Calculated properties

Crystal & Symmetry & Functional & Position of the strongest Raman peak [cm-1] & Area % of the strongest Raman peak & Absolute Raman scattering efficiency of the strongest line [×10⁻⁹ per cm per sr] & Raman efficiency (total) [×10⁻⁹ per cm per sr] & Isotropic average of the electronic dielectric tensor \\
\hline
CuMg2GaSe4 & I-42m & r2SCAN & 167 & 45 & 2900 & 6500 & 6.14 \\
F7HfY & P21, No. 4 & r2SCAN & 647 & 23 & 9.5 & 40 & 2.19 \\
O6PdSrTe & P312, No. 149 & r2SCAN & 587 & 42 & 1000 & 2400 & 4.46 \\
lithiotantite (LiO8Ta3) & - & r2SCAN & 551 & 8 & 130 & 1500 & 4.69 \\
O7S2Zn & P-1, No. 2 & r2SCAN & 1133 & 30 & 84 & 280 & 2.47 \\
Ag3F7Hf & Cm, No. 8 & r2SCAN & 81 & 20 & 42 & 200 & 2.91 \\
AlCuSSe & I212121, No. 24 & r2SCAN & 282 & 40 & 1000 & 2600 & 6.47 \\
BiInSe3 & Cmc21, No. 36 & r2SCAN+rVV10 and r2SCAN & 203 & 21 & 9400 & 44000 & 10.30 \\
Bi6O8S & R-3 & r2SCAN & 140 & 28 & 1400 & 5100 & 6.21 \\
ordered W0.75Mo0.25Se2 & P-6m2, No. 187 & r2SCAN+rVV10 and r2SCAN & 254 & 60 & 2500 & 4200 & 12.00 \\
As4CdGa4S & R3m, No. 160 & r2SCAN & 265 & 30 & 2000 & 6700 & 10.33 \\
SbP3O9 & Cc & r2SCAN & 663 & 8 & 28 & 370 & 2.71 \\
AgBSe2 & I-42d & r2SCAN & 201 & 18 & 400 & 2200 & 8.06 \\
AgInLa2S5 & Cmc21, No. 36 & r2SCAN & 310 & 22 & 1000 & 4700 & 7.53 \\
Ag3PSe4 & Pmn21, No. 31 & r2SCAN & 218 & 47 & 13000 & 27000 & 8.22 \\
BiGaO3 & Pmc21, No. 26 & r2SCAN & 174 & 32 & 390 & 1200 & 5.15 \\